DFT results

Calculations on a complex of a strontium substitutional on hafnium and a silicon substitutional on hafnium (SrHf–SiHf) in ordered Hf₀.₅Zr₀.₅O₂ in Pc (polar orthorhombic phase, Hf and Zr in alternate (001) planes, charge -1, spin 1/2, about C1 symmetry, nucleus: Sr with 8 O at 2.35 to 2.93 Å, part of the defect, 4.54 Å from the atom with the most spin) with HSE06 hybrid DFT (remark: this charge is never the stable one; the sign means little, as η is near 1) yield a quadrupole coupling eQVzz/h of ⁸⁷Sr of -67.2 MHz and a field-gradient asymmetry η of 0.94.